GGA-PBE gives Ca₂Be(N₃)N₂ (R-3m, rhombohedral) a formation energy of -0.35 eV per atom. GGA-PBE gives LaOs₂Si₂ (I4/mmm, tetragonal) a formation energy of -0.68 eV per atom.